According to r2SCAN, the (11-2) surface of Ni<sub>7</sub>Ir<sub>3</sub> intermetallic (#12) has an adsorption energy of H by r2SCAN of -0.60 eV, an adsorption energy of CO by r2SCAN of -2.381 eV and an adsorption energy of H less that of CO by r2SCAN of 1.78 eV.
At the r2SCAN+rVV10, against HSE06's band edges level, interstitial Cl in MgTe (F-43m) shows a defect's donor level, below the conduction-band bottom of 2.48 eV, a defect's acceptor level, above the valence-band top of 0.92 eV and a defect's deepest level, from the nearer band edge of 0.92 eV.